optB88-vdW run on ordered InP₀.₇₅Sb₀.₂₅ (R3m, No. 160), neutral P vacancy (site 3 of 3), 32-atom host supercell, chemical potentials taken from the elemental phases (remark: doubtful: it includes the strain energy of another functional's geometry) finished: E_f = 1.01 eV
HSE06 run on strontium rhodium platinum silicide (Sr₂RhPt₃Si₄) (P4̄m2, No. 115), neutral Pt self-interstitial, 30-atom host supercell, chemical potentials taken from the elemental phases (remark: doubtful: it includes the strain energy of another functional's geometry) finished: E_f = 1.29 eV
SCAN run on Bi2Pd (Fm-3m), neutral Pd-on-Bi antisite, 24-atom cell, Pd-rich (remark: doubtful: it includes the strain energy of another functional's geometry) finished: E_f = 0.64 eV
r2SCAN run on Sc3Ag3InSe8 (R-3m), neutral In-on-Sc antisite, 30-atom cell, from the pure elements finished: E_f = 3.19 eV
r2SCAN+D3(BJ)+SOC run on platinum zinc arsenide (Pt₅ZnAs) (P4/mmm, No. 123), neutral B interstitial, 28-atom host supercell, chemical potentials taken from the elemental phases (remark: doubtful: it includes the strain energy of another functional's geometry) finished: E_f = 0.41 eV
BLYP run on calcium nickel antimonide (CaNiSb₂) (P4/nmm, No. 129), neutral Ca vacancy, 32-atom host supercell, chemical potentials taken from the elemental phases (remark: doubtful: it includes the strain energy of another functional's geometry) finished: E_f = 2.43 eV
r2SCAN+rVV10 run on CsAgC2 (P42/mmc), neutral H interstitial, 32-atom cell, from the pure elements finished: E_f = 1.08 eV
HSE06 run on Ag₂CdSiSeTe₃ (Cm, No. 8), neutral Si vacancy, 32-atom host supercell, chemical potentials taken from the elemental phases (remark: doubtful: it includes the strain energy of another functional's geometry) finished: E_f = 3.73 eV
TM run on intermetallic SrAu₂ZnGa (I4̄m2, No. 119), neutral Sr self-interstitial, 25-atom host supercell, chemical potentials taken from the elemental phases (remark: doubtful: it includes the strain energy of another functional's geometry) finished: E_f = 1.43 eV
MACE-MPA-0 (machine-learned potential) run on UPS (P4/nmm, No. 129), neutral O interstitial, 24-atom host supercell, chemical potentials taken from the elemental phases finished: E_f = -1.93 eV
HSE06 run on intermetallic Y₄Ag₃Ga (R3̄m, No. 166), neutral Ag vacancy (site 1 of 2), 32-atom host supercell, chemical potentials taken from the elemental phases (remark: doubtful: it includes the strain energy of another functional's geometry) finished: E_f = 1.50 eV
HSE06 run on lanthanum copper oxide (LaCu₂O₄) (I4₁/a, No. 88), neutral Cu vacancy, 28-atom host supercell, chemical potentials taken from the elemental phases (remark: doubtful: it includes the strain energy of another functional's geometry) finished: E_f = 3.25 eV
r2SCAN run on intermetallic Sc₄Pd₂CuGa (R3̄m, No. 166), neutral Cu on the Ga site, 32-atom host supercell, chemical potentials taken from the elemental phases finished: E_f = 0.82 eV
SevenNet-l3i5 (machine-learned potential) run on intermetallic Rh₃Cu₅ (R3̄m, No. 166), neutral Cu vacancy (site 1 of 3), copper-rich, 32 atoms/cell finished: E_f = 1.15 eV
PBEsol run on Zn₄SSeTe₂ (I4̄, No. 82), neutral Te on the S site, 32-atom host supercell, chemical potentials taken from the elemental phases finished: E_f = 0.95 eV
PBEsol run on magnesium platinum aluminum silicide (Mg₂Pt₄AlSi₃) (P4̄m2, No. 115), neutral Si on the Mg site, 40-atom host supercell, chemical potentials taken from the elemental phases finished: E_f = 2.06 eV
PBEsol run on YFBr₂, neutral F vacancy in a sheet, 36-atom host supercell, chemical potentials taken from the elemental phases finished: E_f = 6.64 eV
PET-OMAD-S (machine-learned potential) run on intermetallic Nb₂MoRu (Fm3̄m, No. 225), neutral N interstitial, 32-atom host supercell, chemical potentials taken from the elemental phases finished: E_f = -0.78 eV
r2SCAN run on intermetallic LaPtPdAl₂ (P4/nmm, No. 129), neutral Pt vacancy, 30-atom host supercell, chemical potentials taken from the elemental phases finished: E_f = 3.51 eV
HSE06 run on Al₅N₄As (Cm, No. 8), neutral Al vacancy (next to 3 N), 30-atom host supercell, chemical potentials taken from the elemental phases (remark: doubtful: it includes the strain energy of another functional's geometry) finished: E_f = 5.07 eV
vdW-DF-C09 run on Cd₅Hg₃Se₆Te₂ (P1, No. 1), neutral Hg vacancy (next to 4 Se), 32-atom host supercell, chemical potentials taken from the elemental phases (remark: doubtful: it includes the strain energy of another functional's geometry) finished: E_f = 2.15 eV
HSE06 run on intermetallic Sr₅InAl₈ (R3̄m, No. 166), neutral In on the Sr site (18-fold site), 28-atom host supercell, chemical potentials taken from the elemental phases (remark: doubtful: it includes the strain energy of another functional's geometry) finished: E_f = 1.22 eV
r2SCAN run on intermetallic Fe₂Pt₃ (Fdd2, No. 43), neutral Pt vacancy (site 1 of 2), platinum-rich, 30 atoms/cell finished: E_f = 1.30 eV
PET-OMat-S (machine-learned potential) run on intermetallic Fe₁₅Pd (Pm3̄m, No. 221), neutral Pd on the Fe site (site 4 of 4), iron-rich, 32 atoms/cell finished: E_f = -0.07 eV
PBEsol run on intermetallic Ba₂Sr₃Ga₅Sn (P6̄m2, No. 187), neutral Ga vacancy (3-fold site), 33-atom host supercell, chemical potentials taken from the elemental phases finished: E_f = 1.46 eV
r2SCAN run on Sr4CaS5 (I4/mmm), neutral S vacancy (next to 4 Ca and 2 Sr), 30-atom cell, from the pure elements finished: E_f = 5.33 eV
MACE-MPA-0 (machine-learned potential) run on Li2PtAl (F-43m), neutral Li-on-Al antisite, 64-atom cell, from the pure elements finished: E_f = 0.94 eV
vdW-DF-cx run on sodium thallium sulfide (NaTlS₃) (Cm, No. 8), neutral S on the Tl site, 30-atom host supercell, chemical potentials taken from the elemental phases (remark: doubtful: it includes the strain energy of another functional's geometry) finished: E_f = 1.65 eV
PBEsol run on intermetallic YPd₉In₂ (P4/mmm, No. 123), neutral Y on the In site, 24-atom host supercell, chemical potentials taken from the elemental phases finished: E_f = -1.61 eV
optB88-vdW run on lithium titanium nitride (Li₂TiN₂) (P3̄m1, No. 164), neutral H interstitial, 45-atom host supercell, chemical potentials taken from the elemental phases (remark: doubtful: it includes the strain energy of another functional's geometry) finished: E_f = 2.22 eV
rev-vdW-DF2 run on intermetallic WMo₂Ru₅ (Fmm2, No. 42), neutral Ru on the W site, 32-atom host supercell, chemical potentials taken from the elemental phases (remark: doubtful: it includes the strain energy of another functional's geometry) finished: E_f = 0.28 eV
r2SCAN run on strontium magnesium iridium germanide (Sr₂MgIr₄Ge₃) (P4̄m2, No. 115), neutral H interstitial, 30-atom host supercell, chemical potentials taken from the elemental phases finished: E_f = 0.07 eV